DFT results

Formula	Symmetry	Functional	Average QTAIM charge of C [e]	Average QTAIM charge of H [e]	Average QTAIM charge of O [e]	Average QTAIM charge of N [e]
C12H19N3O4	Pc, No. 7	r2SCAN+rVV10	0.27	0.14	-0.92	-0.75